{"compound": "α-Al2O3", "space_group": "R-3c", "system": "(C_O + Zn_Al) complex, charge 0, spin 1/2, about C1 symmetry, nucleus: Zn with 4 O at 1.93 to 2.11 Å, part of the defect, 2.46 Å from the atom with the most spin", "method": "HSE06 hybrid DFT", "remark": "this charge is never the stable one; the isotropic part lacks core polarization", "a_iso(⁶⁷Zn) [MHz]": -0.75, "⁶⁷Zn anisotropic hyperfine constant b (A∥ = a + 2b) [MHz]": 3.50}